First-principles data

We ran PBE0-D3(BJ)/SMD//B3LYP-D4 on H₃O⁺-assisted hydrolysis of In(OH)₂(H₂O)–NH₂ (a cluster mimicking InN) at the In–N bond in water (3 further explicit waters, etchant at 1 mol/L, hydrolysis) (remark: this method missed its lab check; the metal has fewer neighbors than in many solids, so may react far more easily than its film; the metal may hold too few waters; ωB97M-V's barriers on metals are below measured ones) and found that its Gibbs free energy of activation ΔG‡ at 25 °C for the greatest climb from the reactants or any previously reached minimum is 55.3 kJ mol⁻¹ and its lg(k/s⁻¹) per bond from Eyring theory at 25 °C and c(etchant) = 1 mol/L is 3.1.
When an O atom (bonded to 3 In; 2.52 Å from the defect) at an O vacancy with one H 2.1 Å away (charge -1; as H on metal; the missing O was bonded to 3 In; the metals nearest to the vacant site are In at 1.6 Å, In at 1.8 Å, In at 2.1 Å, In at 3.6 Å and In at 3.8 Å) in amorphous In2O3 is calculated with DFT (r2SCAN) (remark: such values missed their lab check; a learned potential made the glass; it may ionize in a larger cell; metals trap two of the electrons, and in HSE06 such forms are almost never as stable as charge +1), the ¹⁷O quadrupole coupling C_Q (eQV_zz/h) is 5.18 MHz and the quadrupole asymmetry parameter η is 0.62.